First-principles data

compound & space group & system & functional & remark & result \\
\hline
elementary step N2O(ad) → N2(ad) + O(ad) on acac-modified Ru(0001) (ligand density 2.5 nm⁻²) & - & 1.59 nm² cell, acac: acetylacetonate & harmonic transition-state theory on RPBE//rev-vdW-DF2 & - & base-10 logarithm of the forward reaction rate constant in s⁻¹ at 200 °C 12.1; base-10 logarithm of the forward reaction rate constant in s⁻¹ at 300 °C 12.3; base-10 logarithm of the forward reaction rate constant in s⁻¹ at 400 °C 12.5; lg(k_rev/s⁻¹) at 300 °C, site-normalised, unit coverages -13.8; log₁₀ of the reaction probability per gas-surface collision at 300 °C, without blocking by the layer -3.3 \\
zinc-blende GaSb & F-43m & Ga on Sb's site, net spin 1 μB at charge -1 and 0 μB at charge -2 & HISS + one-dimensional multiphonon theory with HSE06 coupling & other routes probably dominate; such values missed their lab check badly, and real capture can be far faster & σn (direct multiphonon, 300 K, q = -1) 9.3e-22 cm² \\